mu-Mo6Fe7
functional: r²SCAN
energy lowering from the most stable collinear to a non-collinear spin structure: 0.0 meV per magnetic atom
non-collinear energy gain ΔE at fixed cell and atomic positions: 0.0 meV per magnetic atom
E(lowest coplanar or collinear) − E(noncoplanar): 0.0 meV per magnetic atom
stabilization energy of the most stable spin configuration found, collinear or not, relative to the trial's own configuration: 0.0 meV per magnetic atom
net magnetic moment per magnetic atom with unconstrained spin directions: 0.00 μB
magnetization allowing for noncollinear spins: 0.00 T

Ni5O4(AsO4)2 in C2/m
functional: r²SCAN
energy lowering from the most stable collinear to a non-collinear spin structure: 0.0 meV per magnetic atom
non-collinear energy gain ΔE at fixed cell and atomic positions: 0.0 meV per magnetic atom
E(lowest coplanar or collinear) − E(noncoplanar): 0.0 meV per magnetic atom
stabilization energy of the most stable spin configuration found, collinear or not, relative to the trial's own configuration: 0.0 meV per magnetic atom
net magnetic moment per magnetic atom with unconstrained spin directions: 0.00 μB
magnetization allowing for noncollinear spins: 0.00 T